[r2SCAN+D3(BJ)] GeSbSe₃ (space group R3̄), uniaxial [11̄00] strain of -0.5%: mean atomic volume = 27 Å³ per atom
[HSE06] magnesium lead tin sulfide Mg₂Pb₂SnS₅ (space group R3m), uniaxial [0001] strain of +1.2%: mean atomic volume = 23 Å³ per atom
[SevenNet-l3i5 (machine-learned potential)] palladium lead bromide PdPbBr₆ (space group R3̄m): Hill-averaged shear modulus G_H = 4.87 GPa, polycrystalline Young's modulus (Hill) = 13.06 GPa, elastic modulus C11 = 16.74 GPa, elastic modulus C12 = 8.65 GPa, elastic modulus C13 = 10.55 GPa, elastic modulus C33 = 38.56 GPa
[PBEsol] RbLiGeF₆ (space group P312), fixed CsLiGeF₆ cell: static k value = 7
[HSE06] Mg5ZnO6 (space group P4/mmm), +3% biaxial strain in the (001) plane, other dimensions held: calculated band gap = 4.4 eV
[PBEsol] zirconium cobalt germanide Zr₃Co₄Ge₄ (space group Immm), -0.8% (001) biaxial strain: lowest optical-branch frequency at the BZ center (negative for an imaginary mode) = 97.97 cm-1
[r2SCAN] intermetallic CrW₂Ni₉ (space group P3̄m1): E_f = 0.1 eV per atom
[HSE12s] CdBeSe2 (space group Cm), on the lattice of MgBeSe2: calculated smallest direct gap = 2.756 eV
[RS-DDH] In₂AlP₂As (space group P3m1): calculated smallest direct gap = 1.578 eV
[PBEsol] Ca₄CoCuAg₂N₂ (space group I4/mmm), fixed Sr₄CoCuAg₂N₂ cell (remark: without LO-TO splitting): maximum zone-center phonon frequency (no LO-TO splitting) = 757 cm-1
[PBEsol+D3] potassium sodium zinc hydride KNa₂ZnH₅ (space group Immm), biaxially strained by -1.5% in the (001) plane, cell otherwise fixed: total energy per atom referenced to zero strain = 2.208 meV atom⁻¹, half-trace of the in-plane stress tensor (compression negative) = -1.313 GPa
[EV93] calcium gold nitride Ca₂AuN (space group R3̄m) (remark: doubtful): directionally averaged hole effective mass (harmonic mean) = 2.703 mₑ